DFT results

* Zr4Rh4Sb3As (P-43m): GAM ΔHf -0.59 eV per atom
* La2O3 (R-3c), S substituting for O, 1 in 18: hybrid DFT (HSE06) cell parameter a 6.276 Å, unit-cell parameter c 16.09 Å, mean dopant–neighbour distance over the 4 closest atoms 2.890 Å, relative variation of the volume per atom 3.842 %